Task: estimate the r2SCAN50 result for a neutral vacancy on the F sublattice (V<sub>F</sub>) in PbB<sub>2</sub>O<sub>3</sub>F<sub>2</sub> in P31m (24-atom cell).
Answer: calculated widest gap near the Fermi level 5.411 eV, calculated gap between filled and empty levels 2.893 eV, net spin moment of the cell 1 μB and largest spin moment on one atom 0.083 μB

Q: What does r2SCAN give for As at the N position (As<sub>N</sub>) in Ti<sub>4</sub>BN<sub>2</sub> in Cmcm (1 in 12)?
A: The density of states within about 0.4 eV of the Fermi level is 0.454 states/eV per atom.

Task: estimate the PBEsol result for a neutral S vacancy in BaCu3S3 in Pm-3n (28-atom cell).
Answer: density of states within about 0.4 eV of the Fermi level 0.360 states/eV per atom

Q: What does r2SCAN give for W at the Al position (W<sub>Al</sub>) in Cr3Si-type Mo<sub>3</sub>Al (1 in 8)?
A: The density of states within about 0.4 eV of the Fermi level is 0.499 states/eV per atom.

Task: estimate the HSE06 result for a neutral Bi-on-La antisite (Bi<sub>La</sub>) in BaLaNiBiO<sub>6</sub> in Cm (40-atom cell, from the pure elements) (remark: doubtful: it includes the strain energy of another functional's geometry).
Answer: formation energy 6.39 eV

Q: What does r2SCAN+SOC give for a neutral Mg-on-Au antisite (Mg<sub>Au</sub>) in Mg<sub>2</sub>Au in Pnma (24-atom cell, Au-rich) (remark: doubtful: it includes the strain energy of another functional's geometry)?
A: The formation energy is 2.73 eV.

Task: estimate the SOGGA result for a (110)-oriented surface of Pd<sub>5</sub>Ge in C2/m (8.9 Å film).
Answer: calculated band gap 0.00 eV

Q: What does r2SCAN+SOC give for Ga substituting for Au in Au3Cu2Zn3 in P-62m (1 in 9)?
A: The density of states within about 0.4 eV of the Fermi level is 0.270 states/eV per atom.

Q: What does r2SCAN give for Sc<sub>4</sub>Pt<sub>3</sub>Sn in Pmm2?
A: The density of states within about 0.4 eV of the Fermi level is 0.644 states/eV per atom.

Q: What does HSE12s give for AuNi5Se8 in F-43m?
A: The density of states within about 0.4 eV of the Fermi level is 0.463 states/eV per atom.

Task: estimate the r2SCAN result for the (010) surface of FeBi2SnO6 in P21/c (6.0 Å film).
Answer: electron affinity 3.36 eV

Task: estimate the HSE06 result for Pt at the Rh position (Pt<sub>Rh</sub>) (9-fold site) in Rh<sub>2</sub>Al<sub>5</sub> in P6<sub>3</sub>/mmc (1 in 8).
Answer: density of states within about 0.4 eV of the Fermi level 0.186 states/eV per atom

Q: What does r2SCAN give for a neutral vacancy on the Co sublattice (V<sub>Co</sub>) in Mn<sub>2</sub>CoSi in I4/mmm (32-atom cell)?
A: The mean outward shift of the defect site's first shell of neighbours is -0.131 Å and the largest shift of a host atom is 0.198 Å.

Q: What does HSE06 give for the (10-10) surface of LaPdHg in P-62m (13.4 Å film) (remark: doubtful: it includes the strain energy of another functional's geometry)?
A: The surface energy is 1.08 J/m².

Q: What does WC give for CaPb<sub>3</sub>Ag<sub>4</sub>Bi<sub>4</sub> in Cm (remark: doubtful: it includes the strain energy of another functional's geometry)?
A: The formation energy is -0.08 eV per atom.

Q: What does r2SCAN give for a neutral vacancy on the N sublattice (V<sub>N</sub>) in Mg<sub>2</sub>Sc<sub>6</sub>N in Fm-3m (36-atom cell)?
A: The mean outward shift of the defect site's first shell of neighbours is 0.068 Å and the largest shift of a host atom is 0.068 Å.